Computed values

[GAM] CaGe₂O₅ (P1̄), Br_O (site 1 of 5), 1 of 20 replaced (remark: doubtful: it includes the strain energy of another functional's geometry): ΔE_sub = 4.8 eV
[HSE] Ba₂Se₃ (Cmc2₁), (010)-oriented surface, thickness t = 4.4 Å: electron affinity (EA) = 2.4 eV
[HSE] TiV4Cr (C2/m), (010) surface, 6.2 Å film: theoretical band gap = 0.0 eV
[r²SCAN] CsRb3Ni2Bi4 (Amm2): formation enthalpy = -0.3 eV atom⁻¹
[r²SCAN] InV₄C₂As (P6̄m2), (112̄0)-oriented surface, thickness t = 4.5 Å: surface energy σ = 2.2 J/m2
[LDA] ordered MnPt₅As₀.₅P₀.₅ (I4/mmm): electronic density of states near the Fermi level (within about 0.4 eV) = 0.467 states/eV per atom, spin polarisation in the vicinity of the Fermi level = 42.63 %, Hill shear modulus = 85.38 GPa, VRH-averaged elastic modulus E = 230.0 GPa, highest Gamma-point phonon wavenumber of the calculated cell = 326.2 cm-1, maximum local spin moment = 3.808 Bohr magnetons
[PET-OMat-S (machine-learned potential)] In2Bi3Sb (P-6m2): average volume per atom = 31 Å³ per atom
[r²SCAN] CsSnBi (P63mc): average volume per atom = 44 Å³ per atom
[r²SCAN] In₃Pd₁₂Pt (P4/mmm), neutral V_In (site 2 of 2), supercell of 32 atoms: average outward displacement of the defect's nearest neighbors = -0.046 Å, maximum displacement of a host atom from its unrelaxed position = 0.099 Å
[GGA-PBEsol] Ru₂Y₂Tb₃O₁₂ (C2/m): spin polarisation in the vicinity of the Fermi level = -72.25 %, maximum local spin moment = 6.032 Bohr magnetons
[HSE] Hf4In2BN (P-3m1), (10-10) surface, 5.8 Å film: electronic density of states near the Fermi level (within about 0.2 eV) = 0.541 states/eV per atom
[HISS+SOC] Ba3In2As4 (C2/m), (110) surface, 12.5 Å film: theoretical band gap = 1.4 eV
[HSE] SnPbSSe (Cm), (010)-oriented surface, thickness t = 18.8 Å: theoretical minimum direct energy gap = 1.182 eV
[PBEsol+DMFT] NbTa₂Cr₃C₆ (P3m1), P_C (site 5 of 6), 1 of 24 replaced: maximum long-time d-shell magnetic moment in the paramagnetic phase = 1.204 Bohr magnetons, maximum equal-time d-shell moment = 2.178 Bohr magnetons
[LDA] ordered PbS₀.₂₅Se₀.₅Te₀.₂₅ (Cmmm), As_Se, 1 of 8 replaced (remark: doubtful: it includes the strain energy of another functional's geometry): ΔE_sub = 1.4 eV
[HSE] Al₃GaIn₃P₇ (Cm), neutral V_In (site 1 of 3), supercell of 42 atoms (remark: doubtful: a hybrid seldom loses a moment, so this one has probably kept a false state from its start): theoretical largest E_g near the Fermi energy = 0.746 eV, theoretical E_LUMO − E_HOMO = 0.000 eV, total spin magnetic moment of the cell = 0.000 Bohr magnetons, maximum local spin moment = 0.462 Bohr magnetons
[PET-OMAD-S (machine-learned potential)] Sn₂SiSe₂S₂ (Cm): average volume per atom = 27 Å³ per atom
[LDA] Al₂GaV₅ (I4/mmm), (100)-oriented surface, thickness t = 7.3 Å: electronic density of states near the Fermi level (within about 0.2 eV) = 0.939 states/eV per atom
[r²SCAN] Ag₃SiTe₄ (Pmn2₁), (110)-oriented surface, thickness t = 11.3 Å: mean nearest-neighbour distance = 2.610 Å, height difference between the highest and lowest nuclei in the film = 10.44 Å, shortest interatomic distance = 2.511 Å
[TM] Ga₆Pd₅NiHf₆ (P6̄), intermediate pair (remark: doubtful: it includes the strain energy of another functional's geometry): E_int of the pair (< 0 for attraction) = -0.032 eV
[r²SCAN] SiC (Cm): electronic density of states near the Fermi level (within about 0.4 eV) = 0.071 states/eV per atom
[LDA] As₂OS₂ (P1), neutral V_As (site 4 of 4), supercell of 30 atoms: total spin magnetic moment of the cell = 0.998 Bohr magnetons, maximum local spin moment = 0.199 Bohr magnetons
[r²SCAN] ordered AlP₀.₄Sb₀.₆ (Imm2): average volume per atom = 26 Å³ per atom
[HSE] PbSr₂ (Pnma), (001)-oriented surface, thickness t = 20.2 Å (remark: doubtful: the gap is so narrow that the bands may be crossed or inverted): theoretical band gap = 0.1 eV
[GGA-PBEsol] B11 TiAu (P4/nmm), (100) surface, 9.9 Å film: electronic density of states near the Fermi level (within about 0.2 eV) = 0.896 states/eV per atom
[vdW-DF2] ZnSnO₂ (Pm), (010)-oriented surface, thickness t = 5.1 Å: theoretical minimum direct energy gap = 1.653 eV
[PET-OMAD-S (machine-learned potential)] Ge₃Si₈C (P3m1), Sn_Si (site 5 of 8), 1 of 32 replaced: ΔE_sub = 0.8 eV
[M08-SO] ordered Mg₀.₅Hg₀.₂₅Zn₀.₂₅Se (I4̄2m), Be_Mg, 1 of 8 replaced: theoretical largest E_g near the Fermi energy = 3.710 eV, theoretical E_LUMO − E_HOMO = 3.710 eV
[HSE03+SOC] ordered Sn₀.₂₅Ge₀.₇₅ (Imm2), (110)-oriented surface, H-passivated thin film, t = 11.9 Å: theoretical band gap = 0.9 eV
[r²SCAN] Al₆Ni₃Co₂Ru (P2/m), (100)-oriented surface, thickness t = 12.1 Å (remark: doubtful): electron work function = 4.8 eV
[GGA-PBEsol] Mn₃Ti₂Si (P6₃/mmc): average volume per atom = 12 Å³ per atom
[GGA-PBEsol] Fe2CoGe (F-43m): electronic density of states near the Fermi level (within about 0.4 eV) = 0.648 states/eV per atom, spin polarisation in the vicinity of the Fermi level = -0.43 %, maximum local spin moment = 2.616 Bohr magnetons